InGaZnO4 (P2/m), Al on Ga's site next to Hf on In's site, an ordered alloy by HSE -> net spin moment (charge +1) 0 μB
Cu<sub>2</sub>Hg<sub>0.25</sub>Fe<sub>0.75</sub>SiS<sub>4</sub> (No. 31), disordered solid solution by r²SCAN -> volume 18 Å³/atom
K(NH3)2NH2 (C2221), (110) surface, ending in H over H and NH3, from the bulk band edges by HSE -> ionization energy 4.7 eV
YCuZn (010) surface (No. 12), YCuZn termination above YCuZn by r²SCAN -> work function 3.7 eV